| formula | case | functional | remark | Ru 3d5/2 binding energy (referenced to the Fermi level, calibrated to one measured line) [eV] | Ru 3d5/2 core-level shift with respect to the substrate line [eV] |
|---|---|---|---|---|---|
| Ru(0001), with a quarter layer of O in hcp hollows (2×2) | surface Ru atom (bonded to H and 9 Ru, and to Al of the adsorbate; 1.2 Å below the adsorbate-free surface's top heavy atom) beside reacted AlHMe2 (split into CH4Al (on O and Ru) and CH3 (on Ru)), coverage 0.99 per nm² | PBEsol ΔSCF on r²SCAN+rVV10 geometries | its lab check passed, but had no case like this; other products may be lower | 279.71 | -0.28 |